Computed values

We ran LDA on ordered Hg0.5Zn0.5S (space group No. 156) (P3m1 site ordering, fraction of unlike pairs = 12%) (remark: doubtful: it includes the strain energy of another functional's geometry) and found that its E_form is -0.55 eV/atom.